Relaxed structures from a DFT study of Si on Mo's site beside a vacancy of S in free-standing monolayer 2H-MoS2

They can include metastable forms and reference structures, such as a clean host or a free molecule. Learned potentials proposed many of the starting structures, and made any amorphous part.

A slab (Mo35S71Si, charge -2, net moment 2 μB), relaxed in r2SCAN+rVV10:
107
Lattice="19.0338 0 0 -9.5169 16.4837 0 0 0 19" pbc="T T F"
S 3.3 1.821 7.887
S 6.406 1.814 7.933
S 9.517 1.818 7.94
S 12.626 1.814 7.935
S 15.73 1.819 7.888
S -1.603 4.592 7.921
S 1.604 4.593 7.92
S 7.94 4.584 7.944
S 11.095 4.584 7.945
S -3.181 7.347 7.936
S 3.181 7.348 7.935
S 6.349 7.338 7.943
S 9.517 7.338 7.945
S 12.685 7.338 7.945
S -4.759 10.084 7.942
S -1.584 10.07 7.941
S 1.583 10.07 7.941
S 4.759 10.085 7.942
S 7.928 10.084 7.943
S 11.106 10.083 7.943
S -6.339 12.829 7.932
S -3.165 12.813 7.943
S 0 12.807 7.941
S 3.164 12.813 7.943
S 6.339 12.829 7.933
S 9.517 12.82 7.942
S -1.569 15.547 7.936
S 1.568 15.547 7.937
S -4.715 15.555 7.94
S 4.714 15.555 7.942
S 4.782 4.588 7.958
S 14.253 4.587 7.961
S 0 7.312 7.954
S -7.921 15.646 7.968
S 7.92 15.646 7.969
Mo 3.276 0.049 9.498
Mo 15.757 0.049 9.5
S -0.004 1.647 9.497
Mo 4.848 2.723 9.498
Mo 7.955 2.742 9.499
Mo 11.077 2.741 9.5
Mo 14.185 2.72 9.5
Mo 1.907 2.817 9.497
Mo 17.118 2.817 9.5
Mo -3.18 5.538 9.499
Mo 0.002 5.478 9.497
Mo 3.182 5.537 9.497
Mo 6.362 5.508 9.498
Mo 9.517 5.504 9.499
Mo 12.673 5.508 9.5
Mo -1.591 8.246 9.498
Mo 1.591 8.246 9.497
Mo -4.762 8.258 9.499
Mo 4.763 8.258 9.497
Mo 7.93 8.255 9.498
Mo 11.104 8.255 9.498
Mo -6.34 11.004 9.498
Mo -3.167 10.988 9.498
Mo 0 10.983 9.498
Mo 3.167 10.987 9.498
Mo 6.34 11.004 9.498
Mo 9.517 10.992 9.497
Mo -7.912 13.712 9.496
Mo -4.749 13.728 9.498
Mo -1.578 13.724 9.499
Mo 1.577 13.724 9.499
Mo 4.748 13.727 9.499
Mo 7.912 13.712 9.497
Si 9.517 15.919 9.491
Mo -3.129 16.466 9.498
Mo -0.001 16.466 9.499
Mo 3.127 16.465 9.5
S 4.781 4.588 11.037
S 14.254 4.588 11.038
S 0.001 7.312 11.04
S -7.925 15.647 11.022
S 7.927 15.647 11.022
S 3.299 1.821 11.107
S 6.405 1.815 11.063
S 9.515 1.818 11.059
S 12.626 1.814 11.065
S 15.731 1.818 11.113
S -1.601 4.594 11.076
S 1.605 4.593 11.073
S 7.939 4.584 11.053
S 11.094 4.584 11.054
S -3.18 7.348 11.06
S 3.181 7.347 11.059
S 6.349 7.338 11.052
S 9.517 7.338 11.051
S 12.685 7.339 11.053
S -4.759 10.085 11.054
S -1.584 10.069 11.055
S 1.584 10.069 11.055
S 4.759 10.084 11.053
S 7.929 10.084 11.052
S 11.105 10.085 11.052
S -6.341 12.83 11.063
S -3.166 12.812 11.054
S -0.001 12.806 11.057
S 3.165 12.812 11.054
S 6.34 12.829 11.063
S 9.517 12.821 11.052
S -1.57 15.547 11.062
S 1.567 15.546 11.062
S -4.716 15.555 11.056
S 4.715 15.554 11.058

A slab (Mo35S71Si, charge -2, net moment 2 μB), relaxed in HSE06:
107
Lattice="18.902 0 0 -9.451 16.3696 0 0 0 19" pbc="T T F"
S 3.228 1.852 7.928
S 15.674 1.852 7.931
S -7.803 15.426 7.881
S 7.802 15.427 7.883
S 6.339 1.816 7.993
S 9.451 1.815 8.009
S 12.564 1.816 7.995
S -1.579 4.589 7.969
S 1.578 4.589 7.967
S 4.734 4.571 8.015
S 7.881 4.553 8.018
S 11.022 4.552 8.019
S 14.168 4.571 8.018
S -3.151 7.297 8.013
S 0 7.271 8.032
S 3.15 7.298 8.011
S 6.3 7.281 8.021
S 9.451 7.277 8.024
S 12.602 7.28 8.022
S -4.717 9.998 8.015
S -1.57 9.998 8.018
S 1.569 9.998 8.018
S 4.717 9.999 8.014
S 7.868 9.991 8.01
S 11.034 9.991 8.01
S -6.277 12.7 7.968
S -3.133 12.714 8
S 0 12.717 8.009
S 3.133 12.714 8.001
S 6.276 12.7 7.968
S 9.451 12.689 7.966
S -4.662 15.44 7.953
S -1.554 15.444 7.995
S 1.555 15.445 7.996
S 4.662 15.44 7.955
S -0.001 1.598 8.482
Si 9.451 15.91 9.277
Mo 3.237 0.036 9.464
Mo 15.665 0.036 9.466
Mo 4.761 2.722 9.533
Mo 14.141 2.722 9.536
Mo 1.737 2.787 9.499
Mo 17.166 2.787 9.502
Mo 9.451 10.904 9.544
Mo -4.719 13.633 9.525
Mo 4.718 13.633 9.526
Mo 7.857 13.596 9.49
Mo 11.045 13.596 9.49
Mo -3.123 16.353 9.533
Mo 3.123 16.353 9.535
Mo 7.886 2.725 9.556
Mo 11.016 2.725 9.558
Mo 0 5.438 9.562
Mo -3.145 5.487 9.554
Mo 3.144 5.487 9.551
Mo 6.307 5.463 9.563
Mo 9.451 5.458 9.568
Mo 12.595 5.463 9.565
Mo -4.723 8.192 9.569
Mo -1.579 8.19 9.571
Mo 1.578 8.19 9.57
Mo 4.723 8.192 9.568
Mo 7.873 8.187 9.567
Mo 11.028 8.187 9.568
Mo -6.291 10.916 9.552
Mo -3.144 10.91 9.561
Mo 0 10.91 9.567
Mo 3.143 10.91 9.561
Mo 6.291 10.916 9.552
Mo -1.569 13.634 9.552
Mo 1.568 13.634 9.552
Mo 0 16.358 9.553
S -7.95 15.594 10.889
S 7.951 15.593 10.89
S 3.175 1.79 11.075
S 6.314 1.803 11.091
S 9.45 1.808 11.105
S 12.587 1.803 11.093
S 15.728 1.79 11.078
S -1.584 4.523 11.107
S 1.585 4.522 11.105
S 4.723 4.544 11.087
S 7.875 4.542 11.11
S 11.026 4.542 11.111
S 14.179 4.544 11.09
S -3.15 7.282 11.119
S 0 7.261 11.107
S 3.15 7.282 11.117
S 6.299 7.278 11.114
S 9.45 7.279 11.114
S 12.602 7.278 11.116
S -4.725 10.014 11.111
S -1.574 10.006 11.117
S 1.574 10.006 11.117
S 4.725 10.014 11.11
S 7.874 10.016 11.102
S 11.028 10.016 11.102
S -3.156 12.738 11.093
S 0 12.731 11.107
S 3.155 12.737 11.094
S 9.451 12.75 11.057
S -6.308 12.756 11.081
S 6.308 12.755 11.082
S -4.725 15.461 11.059
S -1.573 15.451 11.099
S 1.572 15.451 11.1
S 4.725 15.46 11.061

A slab (Mo35S71Si, charge -2), relaxed in HSE06:
107
Lattice="18.902 0 0 -9.451 16.3696 0 0 0 19" pbc="T T F"
S -7.782 15.406 7.858
S 7.784 15.406 7.859
S 6.313 1.826 8.018
S 9.451 1.823 8.034
S 12.589 1.826 8.018
S 3.148 1.88 7.969
S 15.754 1.88 7.97
S -1.577 4.551 8.01
S 1.578 4.551 8.01
S 4.722 4.572 8.04
S 7.874 4.552 8.046
S 11.028 4.552 8.046
S 14.181 4.571 8.04
S -3.145 7.278 8.04
S 0 7.289 8.036
S 3.145 7.279 8.041
S 6.295 7.273 8.046
S 9.451 7.269 8.047
S 12.608 7.273 8.046
S -4.712 9.989 8.031
S -1.571 10.003 8.034
S 1.571 10.003 8.034
S 4.712 9.989 8.032
S 7.865 9.979 8.024
S 11.037 9.979 8.024
S -6.27 12.69 7.973
S -3.135 12.72 8.016
S 0 12.725 8.025
S 3.135 12.72 8.017
S 6.27 12.69 7.974
S 9.451 12.675 7.96
S -4.668 15.449 7.961
S 4.668 15.449 7.962
S -1.558 15.454 8.015
S 1.558 15.454 8.015
S 0 1.592 8.302
Si 9.452 15.923 9.214
Mo 3.218 0.037 9.462
Mo 15.684 0.037 9.463
Mo 4.724 2.737 9.549
Mo 14.178 2.736 9.55
Mo -1.577 2.786 9.545
Mo 1.577 2.786 9.544
Mo -4.725 13.641 9.536
Mo 4.725 13.641 9.536
Mo 7.862 13.59 9.482
Mo 11.04 13.59 9.481
Mo 7.874 2.726 9.58
Mo 11.028 2.726 9.58
Mo -3.133 5.466 9.588
Mo 0 5.456 9.566
Mo 3.134 5.466 9.588
Mo 6.297 5.46 9.592
Mo 9.451 5.454 9.594
Mo 12.605 5.459 9.592
Mo -4.717 8.185 9.591
Mo -1.575 8.193 9.586
Mo 1.575 8.193 9.586
Mo 4.718 8.185 9.591
Mo 7.872 8.181 9.588
Mo 11.03 8.181 9.588
Mo -6.289 10.911 9.563
Mo -3.146 10.913 9.577
Mo 0 10.916 9.581
Mo 3.145 10.913 9.577
Mo 6.288 10.91 9.564
Mo 9.451 10.899 9.551
Mo -1.571 13.641 9.568
Mo 1.571 13.641 9.568
Mo -3.137 16.359 9.55
Mo 0 16.365 9.572
Mo 3.137 16.358 9.55
S -7.972 15.598 10.859
S 7.973 15.598 10.859
S 3.095 1.815 11.058
S 6.285 1.807 11.107
S 9.451 1.812 11.125
S 12.617 1.807 11.107
S 15.807 1.814 11.059
S -1.528 4.528 11.142
S 1.528 4.528 11.142
S 4.713 4.535 11.124
S 7.871 4.539 11.136
S 11.031 4.539 11.136
S 14.189 4.535 11.124
S -3.14 7.275 11.139
S 0 7.271 11.122
S 3.14 7.275 11.14
S 6.296 7.277 11.139
S 9.451 7.277 11.137
S 12.607 7.277 11.139
S -4.723 10.014 11.127
S -1.575 10.012 11.131
S 1.575 10.012 11.131
S 4.723 10.014 11.127
S 7.875 10.016 11.114
S 11.027 10.017 11.114
S -3.163 12.746 11.106
S 0 12.738 11.122
S 3.162 12.745 11.106
S -6.318 12.759 11.084
S 6.317 12.758 11.085
S 9.451 12.753 11.057
S -4.747 15.471 11.07
S -1.58 15.459 11.115
S 1.58 15.459 11.115
S 4.746 15.471 11.071

A slab (Mo35S71Si, charge -2, net moment 2 μB), relaxed in HSE06:
107
Lattice="18.902 0 0 -9.451 16.3696 0 0 0 19" pbc="T T F"
S 3.298 1.805 7.896
S 6.371 1.797 7.942
S 9.45 1.802 7.948
S 12.529 1.796 7.941
S 15.602 1.803 7.894
S -1.595 4.563 7.931
S 1.596 4.562 7.932
S -3.16 7.295 7.945
S 3.16 7.294 7.946
S -1.573 9.997 7.95
S 1.573 9.997 7.95
S -6.294 12.737 7.942
S -0.001 12.714 7.949
S 6.293 12.737 7.942
S -4.678 15.445 7.95
S -1.556 15.434 7.944
S 1.554 15.434 7.944
S 4.677 15.444 7.949
S 4.752 4.555 7.97
S 7.886 4.551 7.953
S 11.015 4.551 7.953
S 14.15 4.554 7.97
S 0 7.261 7.964
S 6.306 7.287 7.953
S 9.451 7.287 7.954
S 12.596 7.287 7.952
S -4.726 10.012 7.951
S 4.725 10.012 7.951
S 7.873 10.013 7.952
S 11.028 10.013 7.952
S -3.143 12.72 7.952
S 3.142 12.72 7.952
S 9.451 12.731 7.953
S -7.865 15.538 7.982
S 7.865 15.538 7.982
Mo 3.26 0.047 9.5
Mo 15.64 0.046 9.5
S -0.002 1.651 9.502
Mo 4.83 2.702 9.5
Mo 7.904 2.721 9.5
Mo 10.996 2.721 9.5
Mo 14.071 2.7 9.5
Mo 1.915 2.79 9.501
Mo 16.983 2.791 9.5
Mo 0 5.443 9.5
Mo -3.163 5.498 9.499
Mo 3.163 5.498 9.5
Mo 6.321 5.47 9.5
Mo 9.451 5.465 9.499
Mo 12.581 5.47 9.499
Mo -4.731 8.2 9.499
Mo -1.581 8.187 9.499
Mo 1.581 8.187 9.499
Mo 4.73 8.199 9.499
Mo 7.876 8.197 9.499
Mo 11.026 8.197 9.499
Mo -6.296 10.926 9.499
Mo -3.145 10.908 9.499
Mo -0.001 10.903 9.499
Mo 3.144 10.908 9.499
Mo 6.295 10.925 9.499
Mo 9.451 10.915 9.499
Mo -7.856 13.613 9.499
Mo -4.714 13.629 9.5
Mo -1.566 13.625 9.5
Mo 1.565 13.625 9.5
Mo 4.713 13.629 9.499
Mo 7.855 13.613 9.499
Si 9.451 15.822 9.498
Mo -3.101 16.347 9.5
Mo -0.001 16.347 9.5
Mo 3.1 16.347 9.5
S 4.752 4.555 11.03
S 7.886 4.551 11.046
S 11.015 4.551 11.046
S 14.15 4.555 11.029
S 0 7.261 11.035
S 6.306 7.287 11.046
S 9.451 7.287 11.044
S 12.595 7.287 11.046
S -4.726 10.012 11.047
S -1.574 9.997 11.049
S 1.573 9.997 11.049
S 4.725 10.012 11.047
S 7.873 10.013 11.045
S 11.028 10.013 11.045
S -3.143 12.72 11.047
S -0.001 12.713 11.05
S 3.142 12.72 11.047
S 9.45 12.731 11.044
S -7.867 15.537 11.016
S 7.866 15.537 11.016
S 3.298 1.804 11.105
S 6.372 1.797 11.058
S 9.45 1.802 11.052
S 12.529 1.796 11.058
S 15.602 1.803 11.106
S -1.596 4.564 11.068
S 1.596 4.564 11.068
S -3.16 7.295 11.053
S 3.16 7.295 11.053
S -6.295 12.737 11.056
S 6.294 12.737 11.056
S -4.678 15.444 11.051
S -1.556 15.434 11.055
S 1.554 15.434 11.055
S 4.677 15.443 11.05

A slab (Mo35S71Si, charge -2), relaxed in HSE06:
107
Lattice="18.902 0 0 -9.451 16.3696 0 0 0 19" pbc="T T F"
S 3.207 1.858 7.938
S 15.695 1.857 7.939
S -7.798 15.419 7.874
S 7.797 15.419 7.875
S 6.331 1.819 7.998
S 9.451 1.817 8.014
S 12.571 1.819 8
S -1.577 4.58 7.978
S 1.576 4.58 7.977
S 4.73 4.572 8.021
S 7.879 4.553 8.024
S 11.024 4.553 8.025
S 14.172 4.571 8.023
S -3.148 7.294 8.022
S 0 7.272 8.04
S 3.148 7.294 8.021
S 6.298 7.28 8.028
S 9.451 7.276 8.03
S 12.604 7.279 8.029
S -4.715 9.996 8.021
S -1.57 9.998 8.025
S 1.569 9.998 8.025
S 4.715 9.997 8.02
S 7.867 9.989 8.015
S 11.035 9.988 8.015
S -6.275 12.697 7.97
S -3.133 12.714 8.006
S 0 12.718 8.014
S 3.133 12.715 8.006
S 6.275 12.697 7.97
S 9.45 12.686 7.965
S -4.663 15.441 7.954
S -1.555 15.446 8
S 1.555 15.446 8.001
S 4.663 15.441 7.956
S 0 1.599 8.412
Si 9.452 15.926 9.254
Mo 3.233 0.035 9.463
Mo 15.669 0.035 9.464
Mo 4.751 2.727 9.536
Mo 14.151 2.726 9.537
Mo 1.698 2.788 9.513
Mo 17.204 2.789 9.514
Mo 9.451 10.904 9.547
Mo -4.72 13.635 9.528
Mo 4.72 13.635 9.529
Mo 7.858 13.595 9.488
Mo 11.043 13.595 9.488
Mo -3.127 16.355 9.537
Mo 3.126 16.354 9.538
Mo 7.883 2.725 9.561
Mo 11.019 2.725 9.562
Mo 0 5.438 9.569
Mo -3.141 5.482 9.563
Mo 3.141 5.482 9.561
Mo 6.304 5.463 9.57
Mo 9.451 5.457 9.574
Mo 12.598 5.463 9.572
Mo -4.722 8.19 9.576
Mo -1.578 8.19 9.578
Mo 1.578 8.19 9.578
Mo 4.722 8.19 9.575
Mo 7.873 8.186 9.573
Mo 11.029 8.186 9.573
Mo -6.29 10.915 9.556
Mo -3.144 10.91 9.567
Mo 0 10.911 9.573
Mo 3.144 10.91 9.567
Mo 6.29 10.915 9.556
Mo -1.569 13.636 9.557
Mo 1.569 13.636 9.557
Mo 0 16.36 9.557
S -7.958 15.598 10.877
S 7.959 15.598 10.878
S 3.157 1.795 11.071
S 6.306 1.805 11.093
S 9.451 1.81 11.109
S 12.596 1.805 11.095
S 15.746 1.795 11.073
S -1.571 4.524 11.118
S 1.572 4.524 11.117
S 4.721 4.541 11.097
S 7.874 4.541 11.116
S 11.027 4.541 11.117
S 14.181 4.542 11.098
S -3.149 7.28 11.126
S 0 7.262 11.115
S 3.149 7.279 11.126
S 6.299 7.277 11.121
S 9.451 7.279 11.12
S 12.603 7.278 11.122
S -4.725 10.014 11.117
S -1.575 10.008 11.124
S 1.574 10.007 11.124
S 4.725 10.014 11.116
S 7.874 10.016 11.106
S 11.027 10.016 11.106
S -3.158 12.74 11.098
S 0 12.733 11.112
S 3.157 12.74 11.098
S -6.311 12.758 11.082
S 6.311 12.757 11.083
S 9.451 12.752 11.057
S -4.73 15.463 11.062
S -1.575 15.454 11.103
S 1.574 15.454 11.104
S 4.73 15.463 11.063

A slab (Mo35S71Si, charge +2), relaxed in HSE06:
107
Lattice="18.902 0 0 -9.451 16.3696 0 0 0 19" pbc="T T F"
S 9.451 1.822 7.948
S 7.878 4.543 7.947
S 11.024 4.543 7.947
S -1.592 4.604 7.906
S 1.592 4.604 7.906
S 4.734 4.565 7.948
S 14.168 4.565 7.948
S -3.162 7.307 7.944
S 3.162 7.307 7.944
S 6.302 7.27 7.944
S 9.451 7.257 7.944
S 12.599 7.27 7.944
S -4.722 10.001 7.944
S -1.575 10.018 7.946
S 1.575 10.018 7.946
S 4.722 10.001 7.943
S 7.868 9.966 7.947
S 11.034 9.966 7.947
S 9.451 12.64 7.938
S -6.296 12.693 7.941
S 0 12.745 7.948
S 6.296 12.693 7.941
S 3.105 1.844 7.979
S 6.289 1.832 7.952
S 12.612 1.832 7.952
S 15.797 1.844 7.979
S 0 7.292 7.952
S -3.155 12.738 7.952
S 3.155 12.737 7.952
S -7.853 15.439 7.964
S 7.853 15.439 7.964
S -4.719 15.459 7.951
S -1.578 15.47 7.951
S 1.578 15.47 7.951
S 4.719 15.459 7.951
Mo 6.295 0.007 9.5
Mo 9.451 0.008 9.499
Mo 12.607 0.007 9.5
S 0 1.382 9.517
Mo 7.874 2.729 9.498
Mo 11.027 2.729 9.498
Mo 4.718 2.756 9.5
Mo 14.184 2.756 9.501
Mo -1.581 2.936 9.504
Mo 1.581 2.937 9.504
Mo 9.451 5.448 9.497
Mo -3.167 5.498 9.498
Mo 0 5.46 9.499
Mo 3.167 5.498 9.498
Mo 6.305 5.459 9.497
Mo 12.597 5.459 9.497
Mo -1.581 8.203 9.496
Mo 1.581 8.203 9.496
Mo 4.732 8.192 9.497
Mo 7.875 8.161 9.497
Mo 11.027 8.161 9.497
Mo 14.17 8.192 9.497
Mo -3.153 10.916 9.498
Mo 0 10.925 9.497
Mo 3.153 10.916 9.497
Mo 6.293 10.887 9.5
Mo 9.451 10.851 9.501
Mo 12.609 10.887 9.5
Mo 7.875 13.524 9.505
Mo 11.026 13.524 9.505
Mo -4.739 13.636 9.501
Mo 4.739 13.636 9.501
Mo -1.577 13.65 9.498
Mo 1.577 13.65 9.498
Si 9.451 15.568 9.514
Mo -6.267 16.364 9.506
Mo 6.267 16.364 9.506
S 3.108 1.847 11.028
S 6.292 1.834 11.047
S 9.451 1.823 11.049
S 12.61 1.834 11.048
S 15.793 1.847 11.028
S 7.878 4.544 11.048
S 11.024 4.544 11.048
S 4.735 4.569 11.049
S 14.167 4.569 11.049
S 0 7.295 11.042
S 3.162 7.309 11.05
S 6.302 7.27 11.05
S 9.451 7.256 11.05
S -1.574 10.018 11.047
S 1.574 10.018 11.047
S -3.153 12.735 11.046
S 0 12.743 11.047
S 3.153 12.735 11.046
S -1.576 15.469 11.047
S 1.576 15.469 11.047
S -1.594 4.61 11.094
S 1.594 4.61 11.094
S -3.162 7.309 11.05
S 12.6 7.27 11.05
S -4.721 9.999 11.052
S 4.72 9.999 11.052
S 7.867 9.963 11.051
S 11.035 9.963 11.051
S 9.451 12.634 11.07
S -6.293 12.689 11.063
S 6.292 12.689 11.063
S -7.848 15.435 11.054
S 7.848 15.435 11.054
S -4.714 15.457 11.054
S 4.714 15.457 11.054

A slab (Mo35S71Si, charge +1, net moment 1 μB), relaxed in HSE06:
107
Lattice="18.902 0 0 -9.451 16.3696 0 0 0 19" pbc="T T F"
S 7.866 9.971 7.948
S 11.036 9.971 7.948
S 9.451 12.648 7.913
S -6.284 12.693 7.925
S 6.284 12.692 7.925
S -7.823 15.437 7.899
S 7.821 15.436 7.899
S -4.696 15.458 7.939
S 4.695 15.457 7.938
S 6.311 1.834 7.96
S 9.451 1.824 7.96
S 12.591 1.835 7.96
S 3.168 1.854 7.956
S 15.735 1.853 7.957
S 11.023 4.55 7.965
S -1.607 4.569 7.95
S 1.607 4.569 7.95
S 4.736 4.573 7.975
S 7.879 4.55 7.965
S 14.166 4.573 7.975
S -3.159 7.297 7.96
S 0 7.269 7.972
S 3.158 7.297 7.96
S 6.302 7.272 7.961
S 9.451 7.264 7.96
S 12.6 7.272 7.961
S -4.718 9.997 7.951
S -1.573 10.005 7.956
S 1.572 10.005 7.956
S 4.718 9.996 7.951
S -3.147 12.73 7.951
S 0 12.735 7.952
S 3.146 12.73 7.951
S -1.569 15.465 7.952
S 1.568 15.465 7.952
S 0 1.436 9.194
Si 9.45 15.623 9.392
Mo 3.203 0.016 9.476
Mo 6.309 0.002 9.501
Mo 9.451 0.003 9.506
Mo 12.592 0.002 9.501
Mo 15.698 0.014 9.476
Mo 4.744 2.747 9.515
Mo 7.882 2.732 9.512
Mo 11.02 2.732 9.512
Mo 14.158 2.747 9.515
Mo 1.676 2.856 9.532
Mo 17.227 2.858 9.532
Mo 0 5.443 9.517
Mo -3.166 5.502 9.526
Mo 3.166 5.502 9.526
Mo 6.311 5.465 9.517
Mo 9.451 5.455 9.514
Mo 12.591 5.465 9.517
Mo -4.729 8.194 9.511
Mo -1.58 8.194 9.511
Mo 1.58 8.194 9.511
Mo 4.729 8.194 9.511
Mo 7.875 8.173 9.508
Mo 11.027 8.173 9.508
Mo -6.292 10.898 9.497
Mo -3.15 10.914 9.502
Mo 0 10.918 9.504
Mo 3.149 10.913 9.502
Mo 6.292 10.898 9.496
Mo 9.451 10.869 9.49
Mo 7.871 13.546 9.467
Mo 11.031 13.547 9.467
Mo -4.733 13.637 9.49
Mo -1.574 13.645 9.5
Mo 1.574 13.645 9.5
Mo 4.732 13.637 9.49
S 7.871 9.987 11.049
S 11.031 9.987 11.049
S -6.304 12.715 11.045
S -3.156 12.737 11.043
S 0 12.738 11.05
S 3.155 12.736 11.043
S 6.303 12.714 11.045
S 9.451 12.675 11.037
S -7.887 15.487 10.973
S -4.719 15.457 11.04
S 4.718 15.456 11.04
S 7.885 15.485 10.973
S 3.166 1.819 11.055
S 6.313 1.821 11.058
S 9.451 1.817 11.061
S 12.59 1.821 11.058
S 15.737 1.817 11.054
S 7.882 4.548 11.065
S 11.02 4.548 11.065
S -1.596 4.591 11.101
S 1.596 4.59 11.101
S 4.741 4.568 11.064
S 14.161 4.568 11.064
S -3.16 7.311 11.07
S 0 7.278 11.053
S 3.16 7.311 11.07
S 6.305 7.281 11.063
S 9.451 7.272 11.06
S 12.597 7.281 11.064
S -4.724 10.01 11.056
S -1.574 10.014 11.055
S 1.574 10.014 11.055
S 4.724 10.01 11.056
S -1.574 15.461 11.053
S 1.574 15.461 11.053

A slab (Mo35S71Si, charge +1, net moment 1 μB), relaxed in HSE06:
107
Lattice="18.902 0 0 -9.451 16.3696 0 0 0 19" pbc="T T F"
S 3.162 1.815 7.943
S 6.31 1.819 7.934
S 9.451 1.815 7.929
S 12.592 1.819 7.934
S 15.74 1.815 7.944
S 7.881 4.546 7.924
S 11.021 4.546 7.924
S -1.593 4.588 7.896
S 1.593 4.588 7.896
S 4.739 4.565 7.928
S 14.163 4.565 7.928
S -3.159 7.308 7.921
S 0 7.274 7.942
S 3.159 7.308 7.921
S 6.304 7.28 7.926
S 9.451 7.271 7.929
S 12.598 7.28 7.926
S -4.724 10.009 7.935
S -1.574 10.012 7.936
S 1.574 10.012 7.936
S 4.724 10.009 7.935
S 7.871 9.988 7.943
S 11.031 9.988 7.943
S -3.157 12.736 7.948
S 0 12.737 7.941
S 3.157 12.736 7.949
S -1.575 15.459 7.939
S 1.575 15.459 7.939
S -6.306 12.716 7.95
S 6.305 12.716 7.951
S 9.451 12.676 7.961
S -7.891 15.488 8.03
S -4.722 15.456 7.956
S 4.722 15.456 7.956
S 7.89 15.488 8.031
Mo 3.203 0.014 9.524
Mo 6.309 0 9.492
Mo 9.451 0.001 9.485
Mo 12.593 0 9.492
Mo 15.699 0.014 9.525
Mo 4.743 2.746 9.479
Mo 7.882 2.73 9.477
Mo 11.02 2.73 9.478
Mo 14.158 2.746 9.48
Mo 1.674 2.855 9.468
Mo 17.227 2.856 9.469
Mo 0 5.442 9.48
Mo -3.166 5.501 9.468
Mo 3.166 5.501 9.467
Mo 6.311 5.464 9.473
Mo 9.451 5.453 9.474
Mo 12.591 5.464 9.473
Mo -4.729 8.192 9.48
Mo -1.58 8.192 9.481
Mo 1.58 8.192 9.481
Mo 4.729 8.192 9.48
Mo 7.875 8.171 9.482
Mo 11.027 8.171 9.482
Mo -6.292 10.896 9.496
Mo -3.15 10.912 9.489
Mo 0 10.917 9.487
Mo 3.15 10.912 9.489
Mo 6.292 10.896 9.496
Mo 9.451 10.868 9.503
Mo 7.871 13.545 9.532
Mo 11.031 13.545 9.532
Mo -4.733 13.636 9.504
Mo -1.574 13.644 9.491
Mo 1.574 13.644 9.491
Mo 4.733 13.635 9.505
Si 9.451 15.624 9.614
S 0 1.437 9.825
S 6.312 1.834 11.031
S 9.451 1.823 11.03
S 12.589 1.834 11.032
S 3.17 1.855 11.041
S 15.732 1.855 11.042
S 7.88 4.549 11.024
S 11.022 4.549 11.024
S -1.61 4.569 11.047
S 1.61 4.569 11.046
S 4.739 4.573 11.017
S 14.163 4.574 11.018
S -3.159 7.297 11.032
S 0 7.27 11.022
S 3.159 7.296 11.032
S 6.302 7.271 11.029
S 9.451 7.262 11.029
S 12.6 7.271 11.029
S -4.718 9.995 11.04
S -1.572 10.004 11.035
S 1.572 10.004 11.035
S 4.718 9.994 11.04
S 7.865 9.968 11.044
S 11.037 9.968 11.044
S -3.145 12.728 11.041
S 0 12.733 11.038
S 3.145 12.728 11.041
S -1.568 15.463 11.039
S 1.567 15.463 11.039
S 9.451 12.644 11.084
S -6.283 12.689 11.07
S 6.282 12.689 11.07
S -7.82 15.433 11.104
S 7.82 15.433 11.104
S -4.693 15.456 11.057
S 4.693 15.456 11.058

A slab (Mo35S71Si), relaxed in HSE06:
107
Lattice="18.902 0 0 -9.451 16.3696 0 0 0 19" pbc="T T F"
S 3.196 1.81 7.922
S 6.323 1.812 7.916
S 9.451 1.813 7.91
S 12.579 1.812 7.916
S 15.706 1.81 7.922
S -1.595 4.547 7.884
S 1.594 4.547 7.884
S 7.883 4.549 7.901
S 11.019 4.549 7.901
S 4.745 4.562 7.906
S 14.157 4.562 7.906
S -3.157 7.297 7.893
S 0 7.25 7.916
S 3.156 7.297 7.893
S 6.306 7.288 7.901
S 9.451 7.283 7.905
S 12.596 7.288 7.901
S -4.725 10.015 7.913
S -1.574 10.003 7.911
S 1.573 10.003 7.911
S 4.725 10.015 7.913
S 7.874 10.01 7.922
S 11.028 10.01 7.922
S -6.307 12.739 7.937
S -3.157 12.737 7.93
S 0 12.731 7.919
S 3.157 12.737 7.93
S 6.306 12.739 7.937
S -4.726 15.464 7.949
S -1.573 15.454 7.919
S 1.572 15.454 7.919
S 4.725 15.464 7.949
S 9.451 12.718 7.96
S -7.918 15.54 8.069
S 7.918 15.54 8.069
Mo -3.162 5.49 9.439
Mo 3.161 5.49 9.439
Mo 6.314 5.47 9.447
Mo 9.451 5.462 9.449
Mo 12.587 5.47 9.447
Mo 3.221 0.049 9.528
Mo 15.681 0.048 9.528
Mo 4.762 2.744 9.461
Mo 7.886 2.734 9.457
Mo 11.015 2.734 9.457
Mo 14.14 2.744 9.461
Mo 1.711 2.79 9.455
Mo 17.191 2.791 9.455
Mo 0 5.414 9.452
Mo -4.727 8.191 9.452
Mo -1.579 8.18 9.452
Mo 1.579 8.18 9.452
Mo 4.726 8.191 9.452
Mo 7.875 8.186 9.456
Mo 11.027 8.186 9.456
Mo -6.291 10.909 9.474
Mo -3.146 10.908 9.465
Mo 0 10.907 9.461
Mo 3.146 10.908 9.465
Mo 6.291 10.909 9.474
Mo 9.451 10.891 9.484
Mo -4.727 13.637 9.491
Mo -1.572 13.639 9.471
Mo 1.571 13.639 9.471
Mo 4.727 13.637 9.491
Mo 7.858 13.575 9.527
Mo 11.044 13.575 9.527
Mo -3.13 16.365 9.477
Mo 0 16.366 9.466
Mo 3.13 16.365 9.477
Si 9.451 15.705 9.666
S 0 1.509 10.13
S 6.327 1.832 11.014
S 9.451 1.823 11.008
S 12.575 1.832 11.014
S 3.207 1.869 11.045
S 15.695 1.869 11.045
S -1.615 4.543 11.012
S 1.615 4.542 11.012
S 4.742 4.579 10.99
S 7.882 4.557 10.999
S 11.02 4.557 10.999
S 14.159 4.579 10.99
S 0 7.248 10.989
S -3.156 7.286 11.003
S 3.155 7.286 11.002
S 6.302 7.279 11
S 9.451 7.275 11.001
S 12.6 7.279 11
S -4.716 9.994 11.013
S -1.57 9.991 11.008
S 1.57 9.991 11.008
S 4.716 9.994 11.013
S 7.866 9.983 11.02
S 11.036 9.983 11.02
S -3.14 12.721 11.021
S 0 12.722 11.015
S 3.139 12.721 11.021
S -4.679 15.457 11.048
S -1.561 15.456 11.022
S 1.561 15.456 11.022
S 4.679 15.457 11.048
S -6.275 12.696 11.056
S 6.275 12.696 11.056
S 9.451 12.67 11.064
S -7.807 15.439 11.116
S 7.807 15.439 11.116
